Computed values

amorphous HfO2 on monolayer WSe2, Se vacancy with added 2 F (charge 0; 1.3 Å into the monolayer WSe2 from the interface; nearest its centre are F at 1.0 Å, F at 1.4 Å and W at 2.6 Å) in a stack | PBEsol on HSE06+D3(BJ) geometries (remark: atoms' shifts narrowly missed their lab check; one small model of the interface) | change in initial-state Se 3d binding energy caused by the defect at one atom 3.2 Å from its centre 0.17 eV | change in initial-state Se 3d binding energy caused by the defect at one atom 3.4 Å from its centre 0.19 eV | initial-state O 1s BE shift due to the defect for the atom with the lower of 2 distinct values 3.5 Å from its center -0.40 eV | defect-induced O 1s XPS binding energy shift in the initial-state approximation for the one atom of the higher-valued of 2 types located 3.5 Å from the center of the defect -0.23 eV | change in initial-state Se 3d binding energy caused by the defect at one atom 3.5 Å from its centre 0.20 eV | change in initial-state Se 3d binding energy caused by the defect at one atom 3.6 Å from its centre 0.21 eV